PET-OMat-S (machine-learned potential) gives the (11-20) surface plane of trigonal NiPt2Si3Ti3 (P3m1, trigonal) (thickness t = 6.1 Å) a surface energy σ of 2.03 J m-2.